Calculated properties

We ran r2SCAN on S substituting for Cu at the (211) twin boundary in θ-CuAl₂ (one impurity atom per 0.74 nm²) (remark: not checked against measurements; the solute relaxes over 1 Å off that site) and found that its impurity segregation energy at the most favourable site with respect to a substitutional lattice site in bulk CuAl₂ (negative = exothermic) is -0.50 eV.